Q: What does PBEsol give for O4 Ti1 Zr1 [#7]?
A: The mean Zr–neighbor distance (7 nearest neighbors) is 2.140 Å.

Q: What does PBEsol give for HfZrV2S8 [P1]?
A: The mean Zr–neighbor distance (7 nearest neighbors) is 2.590 Å.